Simulation summary

[DFT (r2SCAN)] Ga3 O1 Ti5 [P6_3/mcm, no. 193], (11-22) face: r2SCAN-calculated fluorine adsorption energy ΔE_F = -2.639 eV
[DFT (r2SCAN)] Ag8 Ga7 Mg16 Sb1 Te32 [I-42m, no. 121], (103) face: E_surf = 0.4 J/m2